Simulation summary

| formula | case | method | remark | initial-state contribution to the In 1s binding energy shift from the average over In atoms in the defect-free film [eV] | In 1s binding energy shift in the initial-state approximation, relative to the same atom without the defect [eV] |
|---|---|---|---|---|---|
| amorphous indium-gallium oxide (3:1 In:Ga) | In atom (bonded to 5 O; to 4 O without the defect; 3.90 Å from the defect) at an O vacancy holding one H (charge -1; as H on metal; the missing O was bonded to 2 In and 2 Ga; nearest metals Ga at 1.8 Å, In at 2.3 Å, In at 2.6 Å, Ga at 3.4 Å and Ga at 3.5 Å) | r²SCAN | not checked against measurements; a learned potential made the glass; the structure isn't a minimum in HSE06; it may ionize in a larger cell; metals trap two of the electrons, and in HSE06 such forms are almost never as stable as charge +1; includes a lasting rearrangement of the glass; without the cell's charged background, about 0.2 eV higher per unit of positive charge; with the core hole its sign may differ | 0.23 | -0.02 |
| amorphous indium-zinc oxide (2:1 In:Zn) | In atom (bonded to 5 O; 2.90 Å from the defect) at interstitial H (charge -1; as a hydroxyl; nearest metals Zn at 2.5 Å, In at 2.6 Å, In at 2.6 Å, Zn at 2.7 Å and In at 2.9 Å) | r²SCAN | not checked against measurements; a learned potential made the glass; it may ionize in a larger cell; metals trap two of the electrons, and in HSE06 such forms are almost never as stable as charge +1; includes a lasting rearrangement of the glass; without the cell's charged background, about 0.2 eV higher per unit of positive charge; with the core hole its sign may differ | 0.23 | 0.21 |
| amorphous multicomponent oxide with In, Ga and Zn cations in a mole ratio of 1:4:1 | In atom (bonded to 5 O; 3.03 Å from the defect) at interstitial H (charge +1; as a hydroxyl; nearest metals Ga at 2.5 Å, Ga at 2.5 Å, Ga at 2.8 Å, Ga at 2.8 Å and In at 3.0 Å) | r²SCAN | not checked against measurements; a learned potential made the glass; without the cell's charged background, about 0.2 eV higher per unit of positive charge; with the core hole its sign may differ | 0.12 | 0.06 |
| amorphous In-Ga oxide (In:Ga = 2:1) | In atom (bonded to 6 O; 3.99 Å from the defect) at interstitial H (charge -1; as H on metal; nearest metals In at 1.8 Å, In at 1.9 Å, In at 2.9 Å, In at 3.0 Å and Ga at 3.7 Å) | r²SCAN | not checked against measurements; a learned potential made the glass; usually not the lowest form at this charge; without the cell's charged background, about 0.2 eV higher per unit of positive charge; with the core hole its sign may differ | -0.10 | -0.34 |
| amorphous In-Ga oxide (In:Ga = 1:1) | In atom (bonded to 5 O; 3.60 Å from the defect) at two interstitial H from a split H2 (charge 0; as one H on metal and a hydroxyl; the metals nearest to either H are In at 1.8 Å, Ga at 2.3 Å, In at 2.7 Å, In at 2.7 Å and In at 2.8 Å) | r²SCAN | not checked against measurements; a learned potential made the glass; with the core hole its sign may differ | 0.37 | -0.04 |
| amorphous In-Ga-Zn oxide (In:Ga:Zn = 10:1:1) | In atom (bonded to 5 O; 2.98 Å from the defect) at an O vacancy holding two H (charge 0; as two H on metals; the missing O was bonded to 2 In and 1 Ga; nearest metals In at 1.8 Å, In at 2.1 Å, Ga at 2.9 Å, In at 3.2 Å and In at 3.5 Å) | r²SCAN | not checked against measurements; a learned potential made the glass; with the core hole its sign may differ | 0.04 | -0.01 |
| amorphous In2O3 (a-In2O3) | In atom (bonded to 6 O; 2.37 Å from the defect) at an O vacancy holding one H (charge +1; as H on metal; the missing O was bonded to 4 In; nearest metals In at 2.3 Å, In at 2.4 Å, In at 2.5 Å, In at 2.5 Å and In at 3.0 Å) | r²SCAN | not checked against measurements; a learned potential made the glass; without the cell's charged background, about 0.2 eV higher per unit of positive charge; with the core hole its sign may differ | -0.03 | 0.08 |
| amorphous indium-gallium oxide (1:5 In:Ga) | In atom (bonded to 6 O; 3.74 Å from the defect) at an O vacancy holding two H (charge 0; as two H on metals; the missing O was bonded to 1 In and 2 Ga; nearest metals Ga at 2.0 Å, In at 2.0 Å, Ga at 2.4 Å, Ga at 3.0 Å and Ga at 3.2 Å) | r²SCAN | not checked against measurements; a learned potential made the glass; with the core hole its sign may differ | -0.26 | -0.16 |
| amorphous In-Ga-Zn oxide (In:Ga:Zn = 2:3:1) | In atom (neighbours O at 2.13, 2.14, 2.14, 2.21 and 2.21 Å; H at 1.92 Å; nearest metal Ga at 3.17 Å; 1.92 Å from the defect) at interstitial H (charge -1; as H on metal; nearest metals In at 1.9 Å, In at 1.9 Å, In at 2.8 Å, Ga at 3.0 Å and Ga at 3.1 Å) | r²SCAN | not checked against measurements; a learned potential made the glass; usually not the lowest form at this charge; includes a lasting rearrangement of the glass; without the cell's charged background, about 0.2 eV higher per unit of positive charge; with the core hole its sign may differ | -0.49 | -0.42 |
| amorphous In-Ga oxide (In:Ga = 1:2) | In atom (bonded to 5 O; 2.50 Å from the defect) at interstitial H (charge -1; as a hydroxyl; nearest metals Ga at 2.3 Å, In at 2.5 Å, In at 2.5 Å, In at 2.8 Å and Ga at 3.1 Å) | r²SCAN | not checked against measurements; a learned potential made the glass; metals trap two of the electrons, and in HSE06 such forms are almost never as stable as charge +1; includes a lasting rearrangement of the glass; without the cell's charged background, about 0.2 eV higher per unit of positive charge; with the core hole its sign may differ | -0.31 | -0.19 |
| amorphous multicomponent oxide with In, Ga and Zn cations in a mole ratio of 5:1:3 | In atom (bonded to 6 O; 2.06 Å from the defect) at an O vacancy (charge +2; the missing O was bonded to 2 In and 2 Zn; nearest metals In at 2.1 Å, Zn at 2.2 Å, In at 2.6 Å, Zn at 2.8 Å and In at 3.4 Å) | r²SCAN | not checked against measurements; a learned potential made the glass; without the cell's charged background, about 0.2 eV higher per unit of positive charge; with the core hole its sign may differ | 0.48 | 0.52 |
| amorphous multicomponent oxide with In, Ga and Zn cations in a mole ratio of 1:1:2 | In atom (bonded to 6 O; to 5 O without the defect; 3.75 Å from the defect) at interstitial H (charge -1; as H on metal; nearest metals Zn at 1.6 Å, Ga at 1.8 Å, Zn at 2.9 Å, Ga at 3.0 Å and Ga at 3.3 Å) | r²SCAN | not checked against measurements; a learned potential made the glass; usually not the lowest form at this charge; includes a lasting rearrangement of the glass; without the cell's charged background, about 0.2 eV higher per unit of positive charge; with the core hole its sign may differ | -0.45 | -0.78 |
| amorphous In-Zn oxide (In:Zn = 1:1) | In atom (bonded to 5 O and 1 H; to 6 O without the defect; 2.08 Å from the defect) at an O vacancy holding one H (charge +1; as H on metal; the missing O was bonded to 2 In and 2 Zn; nearest metals Zn at 1.9 Å, In at 2.1 Å, Zn at 2.6 Å, In at 3.0 Å and In at 3.6 Å) | r²SCAN | not checked against measurements; a learned potential made the glass; without the cell's charged background, about 0.2 eV higher per unit of positive charge; with the core hole its sign may differ | 0.22 | 0.29 |